First-principles data

CaHgPH in P63mc, hexagonal was studied in DFT-HSE06, where its calculated bandgap equals 1.38 eV.

Within r²SCAN-L, Pt5AlGe in P4/mmm, tetragonal (same cell size and shape as Pt5InGe) is found to have a calculated bandgap of 0.00 eV.

Within HSE06+D3(BJ), oxygen in P41212, tetragonal (at a pressure of 4 GPa) is found to have a calculated bandgap of 2.83 eV.

MnIrZn4 in C2/m, monoclinic (+0.5% strain applied along the [100] axis) was studied in DFT-r2SCAN, where its calculated bandgap equals 0.00 eV.

SrRuTeO6 in P312, trigonal was studied in DFT-HSE06, where its calculated bandgap equals 1.90 eV.

Within DFT-r2SCAN, Zn2TeSO8 in P-4m2 is found to have a calculated bandgap of 3.14 eV.

Mg6GeO8 in Fm-3m, cubic (+1.6% biaxial strain parallel to (001), zero out-of-plane strain) was studied in DD-r²SCANH, where its calculated bandgap equals 7.74 eV.

Within DFT-PBEsol, CdRuNi2C in P4/mmm, tetragonal (+4.5% [100] uniaxial strain, lateral dimensions fixed) is found to have a calculated bandgap of 0.00 eV.

Y3Au2Cd3 in P-62m was studied in SG4, where its calculated bandgap equals 0.00 eV.

Within DFT-HSE06, Ga4AlInN6 in Cmmm, orthorhombic (+1.6% strain applied along the [001] axis) is found to have a calculated bandgap of 1.39 eV.

Within vdW-DF-C09, Mg4RhPd2Ag in R-3m, rhombohedral (under biaxial strain of +1% in the (0001) plane) is found to have a calculated bandgap of 0.00 eV.

B-ditantalum pentoxide (+1.5% biaxial strain parallel to (001), zero out-of-plane strain) was studied in GW (G0W0 from r²SCAN), where its calculated bandgap equals 4.51 eV. In the lab, unstrained Ta2O5 (phase not stated) shows a band gap of 4.0 eV.

Mn6Te5S in R3, rhombohedral (+0.8% strain applied along the [11-20] axis) was studied in DFT-PBEsol, where its calculated bandgap equals 0.00 eV.

Within DFT-HSE06, a 2D slab of HfSn2Se6 is found to have a calculated bandgap of 1.03 eV.

Cs2H2SSe in P1, triclinic was studied in DD-RSH-CAM, where its calculated bandgap equals 5.45 eV.

Within vdW-DF, Ag7Al in I4/mmm, tetragonal is found to have a calculated bandgap of 0.00 eV.

HfPt2Se5Te in Cm, monoclinic was studied in DFT-HSE06, where its calculated bandgap equals 1.01 eV.

SrTaNO2 in Ima2, orthorhombic was studied in evGW0@r²SCAN, where its calculated bandgap equals 1.86 eV. As measured, SrTaNO2 (I4/mcm) has an optical gap of 2.1 eV (powder, diffuse reflectance onset).

Within DFT-r2SCAN, Ru3Pt2Ag in Cm (+1% biaxial strain in the (001) plane, other dimensions held) is found to have a calculated bandgap of 0.00 eV.

Within BEEF-vdW, Nb16CuPt in Cmmm (+2.4% biaxial strain in the (010) plane) is found to have a calculated bandgap of 0.00 eV.

C8H12P4 in P-1, triclinic (at a pressure of 3 GPa) was studied in rVV10, where its calculated bandgap equals 1.76 eV.

Within HSE06+D3(BJ), Ca2CrO3I in P4/nmm, tetragonal (same cell size and shape as Ca2CrO3Br) is found to have a calculated bandgap of 3.59 eV.

neodymium copper oxide in I4/mmm, tetragonal was studied in PBEsol+SOC, where its calculated bandgap equals 0.00 eV.

RbMnS2 in I-4m2, tetragonal (same cell size and shape as RbMnSe2) was studied in PBEsol+DMFT, where its calculated bandgap equals 0.00 eV.

Within DFT-r2SCAN, LaNiGa3 in I4mm, tetragonal (-0.75% strain applied along the [001] axis) is found to have a calculated bandgap of 0.00 eV.

Within B1WC, HfSSe in C2/m (at 6 GPa) is found to have a calculated bandgap of 0.82 eV.

Within evGW0@r²SCAN, PbSn2Mg2Te5 in I4mm, tetragonal is found to have a calculated bandgap of 0.63 eV.

CuCr2SnO6 in R3, rhombohedral was studied in DFT-HSE06, where its calculated bandgap equals 0.00 eV.

Within DFT-PBEsol, YCuSe2 in C2/m, monoclinic is found to have a calculated bandgap of 0.91 eV.

Within DFT (LDA), Sc2InTe in P63/mmc, hexagonal (same cell size and shape as Sc2InSe) is found to have a calculated bandgap of 0.00 eV.

In2BiSe in P4/mmm was studied in DFT-PBEsol, where its calculated bandgap equals 0.00 eV.

Within PBEsol+D3(BJ), Ga4Al4P5As3 in Pmm2, orthorhombic (at a pressure of 2 GPa) is found to have a calculated bandgap of 1.24 eV.